Crystal	Case	Method	Remark	Result
isolated W adatom on W(110) with 0.25 ML of Zr substituted into the surface layer	-	r2SCAN+rVV10	the added element's arrangement is assumed	distance to the nearest W atom (at its lowest site) 2.48 Å; height above the clean surface's outermost atom (at its lowest site) 1.50 Å; Bader charge (at its lowest site) -0.40 e; magnitude of its Hirshfeld spin moment (at its lowest site) 0.00 μB
otherwise clean AlAs(001)-c(4×4)β	reaction C(CH3)3* → H* + CH2C(CH3)2(g) (β-hydride elimination; the group's β H atom goes to a surface As atom that is two bonds from its site) at the two atoms of one dimer (As-C(CH3)3 and bare As), the dimer is the middle one of its block, 1.28 nm² cell	r2SCAN+rVV10	-	zero-point correction to the reaction energy (to the separated products) -0.17 eV